When Ba4PbBi5 (C2/m) is calculated with linear response in LDA, the max. Stoner factor is 0.31.